DFT results

Q: What does HISS+SOC give for SnIr$_{2}$LaSb [P4/nmm]?
A: The electronic DOS in a window of about ±0.2 eV centered on the Fermi energy is 0.359 states/eV per atom.

Task: estimate the r²SCAN result for a neutral C interstitial in ScCoNiGe2 [I-4m2] (25-atom cell).
Answer: max. displacement of host atoms 0.240 Å